Si substituting for Ta at the (10-12) twin boundary in WC-type TaN, one solute atom per 0.69 nm² / PBEsol (remark: not checked against measurements) / segregation energy at the most stable site, relative to a substitutional site in bulk TaN (negative = favorable segregation): -1.39 eV